Simulation summary

Formula; Case; Method; Remark; Lower limit of log10 of the uptake rate on Co(0001) over that on SiOCH (250 °C); Lower limit of log10 of the uptake rate on Co(0001) over that on SiOCH (350 °C); Upper limit of log10 of the uptake rate on Co(0001) over that on SiOCH (250 °C); Upper limit of log10 of the uptake rate on Co(0001) over that on SiOCH (350 °C)
pristine Co(0001) against a methylated amorphous SiO2 model of SiOCH bearing 2.8 Si-CH3 and 1.4 OH groups per nm²; "initial uptake of tricarbonyl(trimethylenemethane)ruthenium after the inhibitor bis(dimethylamino)dimethylsilane (100 Pa; a layer with a one-molecule gap in each cell wherever it stays, which leaves Co(0001) and SiOCH with none), gas-phase precursor at a pressure of 10 Pa"; transition-state theory on optB88-vdW//r2SCAN+rVV10 (no better than guessing on published processes); "r2SCAN+rVV10 missed its lab check on sticking probabilities; first steps on ideal surfaces, not a film's selectivity; one patch of a glass that a learned potential made; the limits are for a further step that takes 1 s or no time; the slab may have a lower form; this approach missed its lab check on selectivity; uptake on Co(0001) may be too high; uptake on SiOCH may be too low"; 7.5; 7.0; 9.1; 10.5